First-principles data

With HSE, we obtain for InBN2 [P-4m2] (+1.5% uniaxial strain along [001]) a calculated lowest direct bandgap of 1.864 eV. Calculations on In₂Au₂ZrScMg₂ [P4̄m2] with PET-OMat-S (machine-learned potential) yield an atomic volume of 20.4 Å3/atom. With HSE, we obtain for CoFeTiSi [F4̄3m] (+1.5% biaxial strain in the (001) plane) a calculated VBM–CBM gap of 0.00 eV. With PET-OMat-S (machine-learned potential), we obtain for YZn₂Sr [Fm3̄m] (remark: without LO-TO splitting) a highest-frequency Γ mode without LO–TO splitting of 142 cm^-1.